compound, space group, case, functional, strain energy per atom [meV/atom], avg. in-plane stress (+ = tension) [GPa]
SnGe5, Imm2, (100) plane strained biaxially by +2.4%, MACE-MPA-0 (machine-learned potential), 10.34, 2.630